When Ba<sub>5</sub>Zn<sub>6</sub> in P-6m2 is calculated with GGA-PBEsol, the electronic DOS in a window of about ±0.4 eV centered on the Fermi energy is 0.841 states/eV per atom, the shear modulus (VRH average) is 10.13 GPa, the Hill Young's modulus E<sub>H</sub> is 26.84 GPa, the C11 is 37.23 GPa, the C12 is 18.55 GPa and the C13 is 19.40 GPa.